Calculated properties

| Crystal | Space group | Method | Result |
|---|---|---|---|
| GeH2(NMe2)2, 130 °C | - | B3LYP-D3(BJ) energies with OrbMol vibrations in transition-state theory | decimal logarithm of the selectivity in favour of oxide 7.99 |
| AlCuSe$_2$ | Pmc2$_1$ | HSE06+D3 | E$_f$ -0.7 eV atom⁻¹ |
| Ni$_2$LaSi$_2$ | I4/mmm | r2SCAN | theoretical density 6.39 g/cc; energy relative to the most stable decomposition products 101 meV atom⁻¹; cohesive energy per atom 5.19 eV atom⁻¹; D(E$_F$) 0.48 per eV per atom |
| IrLa$_2$Si$_3$ | P6/mmm | r2SCAN | calculated band-gap energy 0.0 eV |